Simulation summary

Crystal & Space group & System & Theory & N(E) within ~0.2 eV of E$_{F}$ [states/eV per atom] \\
\hline
Sn$_{2}$PbSi & P2$_{1}$/m & in the Sn$_{2}$GeSi lattice & DFT-PBEsol & 0.469 \\